Computed values

With r2SCAN, we obtain for a Ga atom (with a share of the trapped electrons; neighbours O at 1.87, 1.88 and 1.89 Å; nearest metal In at 2.70 Å; 1.62 Å from the defect) at an O vacancy (charge 0; the missing O was bonded to 2 In and 1 Ga; nearest metals Ga at 1.6 Å, In at 1.8 Å, In at 2.4 Å, Ga at 3.4 Å and In at 3.6 Å) in InGaZnO₄ (amorphous, low density, 4.75 g/cm³) (remark: such values missed their lab check; a learned potential made the glass) a nuclear quadrupole coupling constant C_Q of ⁷¹Ga of 10.0 MHz and a quadrupolar asymmetry parameter η_Q of 0.47.